{"compound": "Ba3Ge2Si2", "space_group": "C2/m, no. 12", "method": "r2SCAN meta-GGA", "average interband dielectric loss factor ε″ over the 800–2500 nm band": 19}
{"compound": "NaRh6Si4", "space_group": "P-6m2", "method": "r2SCAN meta-GGA", "average interband dielectric loss factor ε″ over the 800–2500 nm band": 32}
{"compound": "LaSc2Pt4Al", "space_group": "R-3m", "method": "r2SCAN meta-GGA", "average interband dielectric loss factor ε″ over the 800–2500 nm band": 43}
{"compound": "Ba2CuAsP", "space_group": "Cmc21, no. 36", "method": "r2SCAN+rVV10", "average interband dielectric loss factor ε″ over the 800–2500 nm band": 5.9}
{"compound": "Ti2NbGa", "space_group": "P4/mmm, no. 123", "method": "r2SCAN meta-GGA", "average interband dielectric loss factor ε″ over the 800–2500 nm band": 40}
{"compound": "LaRh2IrAl4", "space_group": "R-3m, no. 166", "method": "r2SCAN meta-GGA", "average interband dielectric loss factor ε″ over the 800–2500 nm band": 28}
{"compound": "PtGa5", "space_group": "I4/mcm", "method": "r2SCAN meta-GGA", "average interband dielectric loss factor ε″ over the 800–2500 nm band": 36}
{"compound": "Mn2GaAl", "space_group": "P4/mmm, no. 123", "method": "r2SCAN meta-GGA", "average interband dielectric loss factor ε″ over the 800–2500 nm band": 36}
{"compound": "NbNiGe", "space_group": "I4/mmm", "method": "r2SCAN meta-GGA", "average interband dielectric loss factor ε″ over the 800–2500 nm band": 35}
{"compound": "HfZr2C2", "space_group": "Immm", "method": "r2SCAN meta-GGA", "average interband dielectric loss factor ε″ over the 800–2500 nm band": 17}
{"compound": "CaAg3Ge2", "space_group": "Immm, no. 71", "method": "r2SCAN meta-GGA", "average interband dielectric loss factor ε″ over the 800–2500 nm band": 26}
{"compound": "SrPt2Ge", "space_group": "Pnma, no. 62", "method": "r2SCAN meta-GGA", "average interband dielectric loss factor ε″ over the 800–2500 nm band": 23}
{"compound": "Ba3Zn2Bi4", "space_group": "C2/m", "method": "r2SCAN+rVV10", "average interband dielectric loss factor ε″ over the 800–2500 nm band": 16}
{"compound": "Pd2Au3Al2", "space_group": "C2/m, no. 12", "method": "r2SCAN meta-GGA", "average interband dielectric loss factor ε″ over the 800–2500 nm band": 30}
{"compound": "Pt2Sb", "space_group": "C2/m, no. 12", "method": "r2SCAN meta-GGA", "average interband dielectric loss factor ε″ over the 800–2500 nm band": 46}
{"compound": "Sc4AsP2S", "space_group": "P2/m", "method": "r2SCAN meta-GGA", "average interband dielectric loss factor ε″ over the 800–2500 nm band": 3.3}
{"compound": "Sc4AuGeC", "space_group": "Cmcm, no. 63", "method": "r2SCAN meta-GGA", "average interband dielectric loss factor ε″ over the 800–2500 nm band": 19}
{"compound": "Mn2CoSi", "space_group": "Pmmm", "method": "r2SCAN meta-GGA", "average interband dielectric loss factor ε″ over the 800–2500 nm band": 21}
{"compound": "Nb2VMo2", "space_group": "R-3m, no. 166", "method": "r2SCAN meta-GGA", "average interband dielectric loss factor ε″ over the 800–2500 nm band": 60}
{"compound": "YNiP2", "space_group": "I-4m2, no. 119", "method": "r2SCAN meta-GGA", "average interband dielectric loss factor ε″ over the 800–2500 nm band": 18}
{"compound": "Sc4AlN2S", "space_group": "P-6m2, no. 187", "method": "r2SCAN meta-GGA", "average interband dielectric loss factor ε″ over the 800–2500 nm band": 15}
{"compound": "Hf2SnP", "space_group": "R3m", "method": "r2SCAN meta-GGA", "average interband dielectric loss factor ε″ over the 800–2500 nm band": 27}
{"compound": "TaNi6Ga", "space_group": "P-6m2, no. 187", "method": "r2SCAN meta-GGA", "average interband dielectric loss factor ε″ over the 800–2500 nm band": 50}
{"compound": "LaYAuSi3", "space_group": "Fmmm, no. 69", "method": "r2SCAN meta-GGA", "average interband dielectric loss factor ε″ over the 800–2500 nm band": 24}